First-principles data

| formula | space group | case | theory | remark | result | expt. |
|---|---|---|---|---|---|---|
| YNbO4 | P21/c | -1% biaxial strain in the (100) plane | PBEsol | doubtful | conduction-band effective mass 0.65 mₑ | - |
| TiO2 | P3221 | +1.6% biaxial strain in the (0001) plane | PBEsol | - | conduction-band effective mass 1.14 mₑ | unstrained TiO2 (anatase, I41/amd): electron mass = 1 m_e (smallest effective mass, slightly oxygen-deficient) |
| AgAuS | Cmcm | +1.5% biaxial strain in the (001) plane | LAK | - | calculated band-gap energy 0.8 eV | - |
| cubic perovskite CaSnO3 | - | - | r2SCAN | doubtful | reciprocal of the direction-averaged inverse hole effective mass 1.034 mₑ | - |